Computed values

1. wurtzite gallium(III) nitride, interstitial gallium adjacent to boron incorporated on the gallium sublattice (Gaᵢ–B_Ga), charge 0, spin 1/2, about Cs symmetry, nucleus: Ga with 4 N at 1.97 to 2.01 Å, 2.5 Å from the atom with the most spin: HSE06 hybrid DFT (remark: the isotropic part lacks core polarization) isotropic ⁶⁹Ga hyperfine coupling a 27.3 MHz, axial ⁶⁹Ga hyperfine coupling b (A∥ = a + 2b) 4.61 MHz